Calculated properties

Formula & Symmetry & System & Method & Remark & Λ$_{ph}$ at 10% cumulative κ$_{ph}$ [nm] & Λ$_{ph}$ at 50% cumulative κ$_{ph}$ [nm] & Λ$_{ph}$ at 90% cumulative κ$_{ph}$ [nm] \\
\hline
corundum-type Ga$_2$O$_3$ & - & 300 K, relaxation-time approximation & r2SCAN + Boltzmann transport (3- and 4-phonon and isotope scattering) & - & 3.8 & 69 & 590 \\
diamond-cubic Ge & - & 300 K, relaxation-time approximation & PBEsol (partly with r2SCAN force constants) + Boltzmann transport (3- and 4-phonon and isotope scattering) & the host's gap nearly or wholly closes in this functional & 25 & 410 & 8900 \\
wurtzite AlN & P6$_3$mc, hexagonal & 300 K, relaxation-time approximation & r2SCAN + Boltzmann transport (3- and 4-phonon and isotope scattering) & - & 46 & 290 & 4600 \\
diamond (C) & - & 300 K, relaxation-time approximation & r2SCAN + Boltzmann transport (3- and 4-phonon and isotope scattering) & - & 240 & 540 & 14000 \\